DFT results

| formula | case | functional | remark | quadrupole coupling C_Q of ²H [MHz] | field-gradient asymmetry η |
|---|---|---|---|---|---|
| indium gallium oxide (amorphous, 1 In per 1 Ga) | H atom (neighbours Ga at 1.70 Å (which has 5 O), In at 2.00 Å (5 O); nearest O at 2.48 and 2.55 Å) at interstitial H (charge -1; as H on metal; nearest metals Ga at 1.7 Å, In at 2.0 Å, Ga at 2.7 Å, In at 3.3 Å and In at 3.3 Å) | r2SCAN | such values missed their lab check, which had only other elements; a learned potential made the glass; usually not the lowest form at this charge | 0.072 | 0.05 |
| amorphous InGaZnO4 (cooled at 3 K/ps) | H atom (of a hydroxyl; nearest O at 0.983 and 1.77 Å; its O has Zn at 1.96 Å (which has 4 O), In at 2.17 Å (6 O)) at interstitial H (charge +1; as a hydroxyl; nearest metals Zn at 2.3 Å, Ga at 2.4 Å, In at 2.5 Å, In at 2.8 Å and Zn at 3.0 Å) | HSE06 on r2SCAN geometries | such values missed their lab check, which had only other elements; a learned potential made the glass; includes a lasting rearrangement of the glass | 0.235 | 0.06 |
| amorphous In-Ga oxide (In:Ga = 3:1) | H atom (neighbours In at 1.77 Å (which has 5 O), In at 2.18 Å (5 O); nearest O at 2.21 and 2.58 Å) at interstitial H (charge -1; as H on metal; nearest metals In at 1.8 Å, In at 2.2 Å, In at 2.5 Å, In at 3.0 Å and In at 3.1 Å) | LAK on r2SCAN geometries | such values missed their lab check, which had only other elements; a learned potential made the glass; usually not the lowest form at this charge | 0.047 | 0.30 |
| indium zinc oxide (amorphous, 1 In per 1 Zn) | H atom (of a hydroxyl; nearest O at 1.005 and 1.72 Å; its O has In at 2.09 Å (which has 5 O), Zn at 2.21 Å (5 O), In at 2.24 Å (6 O)) at interstitial H (charge +1; as a hydroxyl; nearest metals In at 2.5 Å, In at 2.7 Å, In at 2.7 Å, Zn at 2.8 Å and Zn at 2.9 Å) | HSE06 on r2SCAN geometries | such values missed their lab check, which had only other elements; a learned potential made the glass; includes a lasting rearrangement of the glass | 0.185 | 0.12 |
| amorphous indium gallium zinc oxide with an atomic ratio of In:Ga:Zn = 5:1:6 | H atom (of a hydroxyl; nearest O at 0.979 and 2.02 Å; its O has In at 2.10 Å (which has 4 O), In at 2.26 Å (6 O)) at interstitial H (charge +1; as a hydroxyl; nearest metals Zn at 2.5 Å, Zn at 2.6 Å, In at 2.6 Å, In at 2.6 Å and In at 2.8 Å) | HSE06 on r2SCAN geometries | such values missed their lab check, which had only other elements; a learned potential made the glass | 0.258 | 0.05 |
| amorphous indium gallium zinc oxide with an atomic ratio of In:Ga:Zn = 4:2:3 | H atom (of a hydroxyl; nearest O at 0.970 and 2.37 Å; its O has Zn at 2.02 Å (which has 4 O), In at 2.21 Å (6 O), Zn at 2.26 Å (5 O)) at interstitial H (charge +1; as a hydroxyl; nearest metals Zn at 2.5 Å, Zn at 2.7 Å, Zn at 2.8 Å, In at 2.9 Å and Ga at 3.6 Å) | HSE06 on r2SCAN geometries | such values missed their lab check, which had only other elements; a learned potential made the glass | 0.289 | 0.01 |
| amorphous indium gallium zinc oxide with an atomic ratio of In:Ga:Zn = 1:3:2 | H atom (of a hydroxyl; nearest O at 0.995 and 1.63 Å; its O has Ga at 1.90 Å (which has 4 O), Ga at 1.96 Å (4 O)) at an O vacancy holding two H (charge +2; as one H on metal and a hydroxyl; the missing O was bonded to 2 In and 1 Ga; nearest metals Ga at 1.9 Å, In at 2.1 Å, In at 2.2 Å, Ga at 3.2 Å and Ga at 3.2 Å) | r2SCAN | such values missed their lab check, which had only other elements; a learned potential made the glass | 0.202 | 0.10 |
| amorphous indium gallium zinc oxide with an atomic ratio of In:Ga:Zn = 3:1:1 | H atom (neighbours In at 1.74 Å (which has 5 O), In at 2.14 Å (4 O); nearest O at 2.62 and 2.71 Å) at interstitial H (charge -1; as H on metal; nearest metals In at 1.7 Å, In at 2.1 Å, In at 3.1 Å, In at 3.5 Å and Ga at 4.0 Å) | r2SCAN | such values missed their lab check, which had only other elements; a learned potential made the glass; usually not the lowest form at this charge; includes a lasting rearrangement of the glass | 0.069 | 0.19 |
| amorphous indium gallium zinc oxide with an atomic ratio of In:Ga:Zn = 2:2:1 | H atom (neighbours Ga at 1.58 Å (which has 3 O); nearest O at 2.57 and 2.71 Å) at interstitial H (charge -1; as H on metal; nearest metals Ga at 1.6 Å, In at 2.5 Å, Zn at 3.3 Å, Zn at 3.3 Å and In at 3.3 Å) | HSE06 on r2SCAN geometries | such values missed their lab check, which had only other elements; a learned potential made the glass; usually not the lowest form at this charge | 0.078 | 0.04 |
| amorphous Ga₂O₃ | H atom (neighbours Ga at 1.60 Å (which has 4 O), Ga at 2.13 Å (4 O); nearest O at 2.39 and 2.53 Å) at an O vacancy holding one H (charge -1; as H on metal; the missing O was bonded to 3 Ga; nearest metals Ga at 1.7 Å, Ga at 1.8 Å, Ga at 2.5 Å, Ga at 3.0 Å and Ga at 3.7 Å) | r2SCAN | such values missed their lab check, which had only other elements; a learned potential made the glass; metals trap two of the electrons, and in HSE06 such forms are almost never as stable as charge +1 | 0.063 | 0.25 |
| amorphous indium gallium zinc oxide with an atomic ratio of In:Ga:Zn = 2:1:2 | H atom (neighbours In at 1.88 Å (which has 5 O), In at 1.89 Å (4 O); nearest O at 2.45 and 2.60 Å) at an O vacancy holding one H (charge -1; as H on metal; the missing O was bonded to 3 In and 1 Ga; nearest metals Ga at 1.6 Å, In at 2.2 Å, In at 2.4 Å, In at 2.5 Å and Ga at 3.4 Å) | LAK on r2SCAN geometries | such values missed their lab check, which had only other elements; a learned potential made the glass; the structure isn't a minimum in HSE06; it may ionize in a larger cell; metals trap two of the electrons, and in HSE06 such forms are almost never as stable as charge +1 | 0.076 | 0.12 |
| amorphous indium gallium zinc oxide with an atomic ratio of In:Ga:Zn = 2:1:1 | H atom (neighbours In at 1.88 Å (which has 4 O), In at 2.26 Å (5 O); nearest O at 2.74 and 2.85 Å) at an O vacancy holding two H (charge +2; as one H on metal and a hydroxyl; the missing O was bonded to 4 In; nearest metals In at 2.0 Å, In at 2.3 Å, In at 2.4 Å, In at 2.7 Å and In at 3.6 Å) | r2SCAN | such values missed their lab check, which had only other elements; a learned potential made the glass | 0.040 | 0.36 |
| amorphous indium gallium zinc oxide with an atomic ratio of In:Ga:Zn = 1:1:4 | H atom (of a hydroxyl; nearest O at 0.977 and 2.07 Å; its O has Zn at 2.16 Å (which has 5 O), In at 2.20 Å (6 O), In at 2.26 Å (6 O)) at interstitial H (charge +1; as a hydroxyl; nearest metals Zn at 2.5 Å, Zn at 2.5 Å, In at 2.6 Å, Zn at 2.7 Å and In at 2.7 Å) | LAK on r2SCAN geometries | such values missed their lab check, which had only other elements; a learned potential made the glass; includes a lasting rearrangement of the glass | 0.262 | 0.02 |
| amorphous In₂O₃ | H atom (neighbours In at 1.81 Å (which has 5 O), In at 2.14 Å (5 O); nearest O at 2.76 and 2.82 Å) at an O vacancy holding one H (charge +1; as H on metal; the missing O was bonded to 3 In; nearest metals In at 1.9 Å, In at 2.3 Å, In at 2.4 Å, In at 3.4 Å and In at 4.0 Å) | LAK on r2SCAN geometries | such values missed their lab check, which had only other elements; a learned potential made the glass | 0.048 | 0.44 |
| amorphous indium gallium zinc oxide with an atomic ratio of In:Ga:Zn = 3:1:2 | H atom (neighbours Zn at 1.66 Å (which has 3 O), In at 2.02 Å (4 O); nearest O at 2.58 and 2.76 Å) at an O vacancy holding one H (charge +1; as H on metal; the missing O was bonded to 3 In and 1 Zn; nearest metals Zn at 1.8 Å, In at 2.1 Å, In at 2.5 Å, In at 2.6 Å and Zn at 3.6 Å) | HSE06 on r2SCAN geometries | such values missed their lab check, which had only other elements; a learned potential made the glass | 0.059 | 0.17 |